Simulation summary

hexagonal SrLaPt₂P₂ (P6₃/mmc) | DFT (r2SCAN) | unscreened plasma energy of the conduction electrons: 3.81 eV | minimum unscreened ħω_p over polarizations: 0.58 eV | lowest plasmon energy: 13.95 eV | opaque-surface solar absorptance α_sol: 53 % | fraction of daylight transmitted by a 10-nm-thick film: 47 % | width of the hyperbolic region: 0.30 eV
orthorhombic CaMg₅Pt₂ (Immm) | DFT (r2SCAN) | mean net atomic charge of Ca from Bader analysis: 1.42 e | mean net atomic charge of Mg from Bader analysis: 1.29 e | mean net atomic charge of Pt from Bader analysis: -3.93 e
Ta2O5 (Cmcm) | DFT (r2SCAN) | elastic tensor component C44: 25.7 GPa | elastic tensor component C55: 13.5 GPa | elastic tensor component C66: 58.9 GPa
hexagonal W₄Cr₃ (P6/mmm) | DFT (r2SCAN) | intraband plasma frequency: 4.39 eV | root-mean-square Fermi velocity: 2.92 ×10⁵ m/s | ρ0λ product: 9.86 ×10⁻¹⁶ Ω m² | lowest free-carrier plasma energy: 4.25 eV | largest principal plasma frequency: 4.64 eV | resistivity × MFP along the best axis: 9.02 ×10⁻¹⁶ Ω m²
tetragonal La₂Ta₂O₅Se₂ (I4/mmm) | DFT (r2SCAN) | formation energy: -2.81 eV atom⁻¹
Tm6FeSb2 (P-62m) | r2SCAN+rVV10 | DOS(EF): 0.59 per eV per atom
rhombohedral K₃Pr₃US₈ (R3̄m) | r2SCAN+rVV10 | mean atomic volume: 29.5 A^3/atom
triclinic C₂₇H₃₃N₃O₅ (P1) | r2SCAN+rVV10 | shortest H–O distance: 0.98 Å | shortest H–N distance: 1.02 Å | shortest C–H distance: 1.08 Å | shortest C–O distance: 1.22 Å | shortest C–N distance: 1.33 Å | shortest C–C bond length: 1.34 Å